First-principles data

Formula & System & Method & Remark & Impurity segregation energy with respect to the substitutional position in bulk Rh (negative = attractive) [eV] \\
\hline
fcc Rh symmetric tilt Σ5 (210)/[001] GB with Ag solute & substitutional at the most open Rh site, one solute per 0.81 nm² & r2SCAN & this method missed its lab check & -0.81 \\